Compound  Symmetry  Method  Electron density of states mass [m_e]  Effective density of conduction states at 300 K [per cm³]  Distance to the next conduction band [eV]  Hole mass [m_e]  Hole density of states mass [m_e]  Effective density of valence states at 300 K [per cm³]
Cs3RbAu2Bi2  Pm  r2SCAN+rVV10  0.30  4.1e+18  0.29  1.7  1.8  5.8e+19